Calculated properties

crystal & space group & theory & result \\
\hline
Li2Na2HfTe4 (lithium sodium hafnium telluride) & No. 21 & DFT-r2SCAN & calculated density 2.590 g cm⁻³; average nearest-neighbor distance ⟨d_NN⟩ 2.741 angstrom; unit-cell parameter a 7.643 angstrom; b-axis length 16.14 angstrom; lattice parameter c 7.785 angstrom; average nearest-neighbor distance at the 14-coordinate Li site 4.634 angstrom \\
Ir-Ni compound Ir4Ni & No. 71 & DFT-r2SCAN & calculated density 20.29 g cm⁻³; average nearest-neighbor distance ⟨d_NN⟩ 2.603 angstrom; unit-cell parameter a 2.701 angstrom; b-axis length 3.762 angstrom; lattice parameter c 13.33 angstrom; average nearest-neighbor distance at the 12-coordinate Ir site 2.682 angstrom \\
CsTaOBr2Cl2 & No. 5 & DFT-r2SCAN & calculated density 4.665 g cm⁻³; average nearest-neighbor distance ⟨d_NN⟩ 2.425 angstrom; b-axis length 3.960 angstrom; lattice parameter c 8.392 angstrom; lattice angle β of the conventional cell 111.9 deg; mean nearest-neighbor distance d_NN(Cl) 2.377 angstrom \\
BaPO3 & Fm-3m & DFT-HSE06 & calculated density 6.106 g cm⁻³; average nearest-neighbor distance ⟨d_NN⟩ 2.001 angstrom; unit-cell parameter a 7.778 angstrom; average nearest-neighbor distance at the 6-coordinate P site 1.945 angstrom \\
MgHg5SSe5 & No. 8 & DFT-HSE06 & calculated density 7.460 g cm⁻³; average nearest-neighbor distance ⟨d_NN⟩ 2.570 angstrom; unit-cell parameter a 7.556 angstrom; b-axis length 12.32 angstrom; lattice parameter c 6.970 angstrom; lattice angle β of the conventional cell 93.72 deg \\
Ti-Cu-Zn compound TiCuZn & No. 99 & DFT-r2SCAN & calculated density 7.011 g cm⁻³; average nearest-neighbor distance ⟨d_NN⟩ 2.626 angstrom; unit-cell parameter a 2.788 angstrom; lattice parameter c 10.78 angstrom; average distance from the Cu site to its first coordination shell 2.787 angstrom \\
IrGe (iridium germanide) & No. 194 & DFT-r2SCAN & calculated density 13.57 g cm⁻³; average nearest-neighbor distance ⟨d_NN⟩ 2.535 angstrom; unit-cell parameter a 3.689 angstrom; lattice parameter c 5.499 angstrom; average nearest-neighbor distance at the 6-coordinate Ge site 2.535 angstrom \\
Mo-Ir compound MoIr2 & No. 63 & DFT-r2SCAN & calculated density 18.32 g cm⁻³; average nearest-neighbor distance ⟨d_NN⟩ 2.707 angstrom; unit-cell parameter a 2.761 angstrom; b-axis length 14.37 angstrom; lattice parameter c 4.388 angstrom; average nearest-neighbor distance at the 12-coordinate Ir site 2.739 angstrom \\
Cd2MnI2Cl4 & No. 12 & r2SCAN+rVV10 & calculated density 4.323 g cm⁻³; average nearest-neighbor distance ⟨d_NN⟩ 2.646 angstrom; unit-cell parameter a 6.835 angstrom; b-axis length 11.58 angstrom; lattice parameter c 6.607 angstrom; lattice angle β of the conventional cell 97.12 deg \\
Si5Se7 & C2/m & DFT-PBEsol & calculated density 4.677 g cm⁻³; average nearest-neighbor distance ⟨d_NN⟩ 2.480 angstrom; unit-cell parameter a 12.16 angstrom; b-axis length 3.609 angstrom; lattice parameter c 11.53 angstrom; lattice angle β of the conventional cell 103.4 deg \\
WRu3Si2 (tungsten ruthenium silicide) & No. 123 & DFT-r2SCAN & calculated density 11.49 g cm⁻³; average nearest-neighbor distance ⟨d_NN⟩ 2.519 angstrom; unit-cell parameter a 2.864 angstrom; lattice parameter c 9.570 angstrom; average nearest-neighbor distance at the 14-coordinate W site 2.867 angstrom \\
Ag-Ga compound AgGa3 & No. 123 & DFT-r2SCAN & calculated density 7.452 g cm⁻³; average nearest-neighbor distance ⟨d_NN⟩ 2.914 angstrom; unit-cell parameter a 4.121 angstrom; lattice parameter c 4.160 angstrom; average nearest-neighbor distance at the 12-coordinate Ag site 2.923 angstrom \\